formula & space group & system & method & result \\
\hline
IrCo2NiPt4 & P4/mmm & - & PET-OMat-S (machine-learned potential) & frequency of the lowest Γ-point optical mode (negative values denote imaginary frequencies) 66.22 cm^-1 \\
SiGe$_7$ & P3m1 & - & PBE0 & theoretical minimum direct energy gap 1.430 eV \\
TiGeSi & P2 & external pressure of 4 GPa & DFT-PBE & theoretical band-gap energy 0.00 eV \\
TlIn$_3$SbBi$_3$ & Amm2 & ε$_{biax}$ = +1.5% in the (001) plane & DFT-PBE & lattice parameter a 5.043 Å; b lattice parameter 10.16 Å; unit-cell parameter c 9.753 Å; D$_{calc}$ 8.626 g/cm³; average nearest-neighbour interatomic distance 3.174 Å; smallest first-neighbour distance of antimony 3.210 Å \\
Ta$_4$WN$_5$ & P$\bar{6}$m2 & +2% axial strain along [0001] at fixed cross-section & DFT (r2SCAN) & average DOS within approximately ±0.2 eV of the Fermi level 0.243 states/eV per atom; E$_{strain}$ 10.04 meV per atom; stress along the uniaxial loading direction (positive for tension) 14.81 GPa \\
Mg$_2$Cd$_2$Se$_3$Te & Cm & ε$_{biax}$ = -1.2% in the (001) plane & PET-OMat-S (machine-learned potential) & volume per atom 29.7 Å^3/atom \\
Mn5CdSe & P4/mmm & -0.8% biaxial strain in the (001) plane & DFT-PBEsol & strain component in the direction normal to (001) 0.871 % \\
MnPdCoNi5 & Pmm2 & - & PW91 & formation enthalpy -0.01 eV per atom \\